We ran vdW-DF-cx on the (10-10) facet of 2H-aluminum nitride (8.1 Å film) and found that its EA is 3.05 eV. When AlN (wurtzite, P63mc) is measured, the electron affinity is 1.9 eV (298 K).
When Au substituting for Ni in Hf2PtNiGe2 (space group P-4m2) (1 in 4) is calculated with DFT-r2SCAN (remark: doubtful: it includes the strain energy of another functional's geometry), the energy of substitution is 1.35 eV.
We ran DFT-PBEsol on the neutral point defect V(Lu) in L12 Pd₃Lu (32-atom cell) (remark: doubtful) and found that its near-Fermi-level density of states (DOS, window half-width ≈ 0.4 eV) is 0.698 states/eV per atom.
We ran DFT-PBEsol on the (11-20) facet of trigonal NbTiZrN₃ (space group #156) (9.3 Å film) and found that its calculated energy band gap is 0.00 eV.
When pyrite-type OsS2 (space group Pa-3) is calculated with PW91 (remark: doubtful: the average over energy may be far from the value at the Fermi level itself, and can even change the other way), the near-Fermi-level density of states (DOS, window half-width ≈ 0.4 eV) is 0.050 states/eV per atom.
We ran r2SCAN+rVV10 on TiMoCo6 (space group P-6m2) and found that its near-Fermi-level density of states (DOS, window half-width ≈ 0.4 eV) is 0.968 states/eV per atom.
We ran DFT-PBE on the (111) facet of L12 Rh₃Hf (6.8 Å film) and found that its mean distance to the closest neighbouring atom is 2.728 angstrom, its film thickness t from the outermost nuclear positions is 4.436 angstrom and its shortest interatomic distance is 2.713 angstrom.
When the (11-20) surface of TlBiSe2 (space group R-3m) (4.3 Å film) is calculated with DFT-PBEsol, the IP is 4.97 eV.
When the (11-20) facet of trigonal Al₃PAs₂ (space group #156) (7.9 Å film) is calculated with HSEsol, the EA is 4.08 eV.
We ran DFT-PBE on tetragonal PdCo₂Mn (space group #99) and found that its net spin moment is 1.84 μ_B/atom.
We ran DFT-PBEsol on the (001) facet of orthorhombic Ni₂MnGe₂ (space group #63) (14.9 Å film) (remark: doubtful: it includes the strain energy of another functional's geometry) and found that its specific surface energy is 1.06 J/m^2.
When the (100) facet of orthorhombic copper diselenide (space group #58) (7.5 Å film) is calculated with r2SCAN+rVV10, the WF is 5.15 eV.
When tetragonal calcium molybdate (space group #88) is calculated with DFT (LDA), the elastic tensor component C44 is 36.03 GPa, the Poisson's ratio (Hill) is 0.323, the longitudinal sound velocity v_l (polycrystalline) is 5.660 km s⁻¹, the shear sound speed (polycrystalline) is 2.896 km s⁻¹ and the Debye temperature derived from elastic moduli is 420.1 K. Experiment gives it a C44 of 36.9 GPa (tetragonal 4/m, single crystal), a Poisson's ratio of 0.291 (293 K, Hill average from single-crystal elastic constants), a longitudinal speed of sound of 5.634 km/s (293 K, Hill average from single-crystal elastic constants), a transverse speed of sound of 3.066 km/s (tetragonal, single crystal, 298 K, Hill average of single-crystal constants, adiabatic, ultrasonic pulse) and a Debye temperature of 432.8 K (298 K, from elastic constants, Hill average from single-crystal elastic constants, ultrasonic pulse).
We ran MACE-MPA-0 (machine-learned potential) on Ru4GeSi3 (space group R3) and found that its K_0 is 171 GPa.
We ran DFT-PBE on monoclinic Al₁₂Sb₃PAs₈ (space group #8) and found that its crystal density is 3.677 g/cm^3, its mean distance to the closest neighbouring atom is 2.488 angstrom, its cell length a is 13.68 angstrom, its lattice parameter b is 12.39 angstrom, its cell length c is 7.139 angstrom and its β (conventional cell) is 100.1 deg.
When rhombohedral Ru₃AlLa₂ (space group #166) is calculated with DFT-PBE, the near-Fermi-level density of states (DOS, window half-width ≈ 0.4 eV) is 1.080 states/eV per atom and the mixing energy relative to LaRu₂ and LaAl₂ in the Fd-3m structure is -107.2 meV per atom.
When Nb substituting for Hf in HfZrSe2Te2 (space group P-3m1) (1 in 4) is calculated with rev-vdW-DF2 (remark: doubtful), the near-Fermi-level density of states (DOS, window half-width ≈ 0.4 eV) is 0.332 states/eV per atom.
When the neutral point defect V(N) (site 3 of 4) in trigonal MoTaN₂ (space group #156) (32-atom cell, from the pure elements) is calculated with vdW-DF-C09 (remark: doubtful: it includes the strain energy of another functional's geometry), the ΔE_f is 2.56 eV.
When monoclinic Ga₂In₄P₃SbAs₂ (space group #8) is calculated with MACE-MPA-0 (machine-learned potential), the ΔH_f is -0.23 eV per atom.
We ran PET-MAD-S 1.6 (machine-learned potential) on orthorhombic TaTiGe₂Si₂ (space group #22) and found that its atomic volume is 15.0 Å^3/atom.
We ran DFT-r2SCAN on the (100) facet of ε-SnCu₃ (space group #59) (4.3 Å film) and found that its specific surface energy is 0.99 J/m^2.
When Ti5NiPd2Si8 (space group Pm) is calculated with DFT-r2SCAN, the calculated energy band gap is 0.00 eV.
We ran DFT-PBEsol on hexagonal TiSiC₂ (space group #186) and found that its ΔH_f is -0.10 eV per atom.
We ran DFT (LDA) on the (100) facet of monoclinic zinc metasilicate (space group #12) (17.6 Å film) and found that its EA is 4.99 eV.